Simulation summary

[r2SCAN meta-GGA] [1-100] symmetric tilt grain boundary with boundary plane (33-61) in hcp Ru: nearest-neighbour Ru–Ru spacing (minimum) = 2.25 Å